Computed values

Compound, experimental value, Method, Remark, Schottky barrier Φn [eV], Schottky barrier Φp [eV]
monoclinic Pt₃Si(11-1) on rhombohedral MgPSe₃(0001), -, r²SCAN+rVV10 with HSE06 band edges, this method failed a lab check: a barrier's change between two metals on one substrate, 1.60, 1.40
tetragonal TiAlN₂(001) [rock salt (100)] on monoclinic As₂S₃(010), -, r²SCAN+rVV10 with HSE06 band edges, this method failed a lab check: a barrier's change between two metals on one substrate, 1.36, 1.34
Sn contact on InP(001), "Sn on InP: Schottky barrier for electrons 0.35 eV (single crystal, (110) face, n-type, clean UHV-cleaved surface, I-V)", r²SCAN with HSE06 band edges, this method failed a lab check: a barrier's change between two contacts on one III–V crystal; this method failed a lab check: a barrier's change between two nitrides or other such compounds on Si or Ge, 0.27, 1.07
tetragonal Pd₄S(100) on tetragonal AlGaAs₂(112) [zincblende (110)], -, r²SCAN+rVV10 with HSE06 band edges, this method failed a lab check: a barrier's change between two metals on one substrate, 1.00, 0.75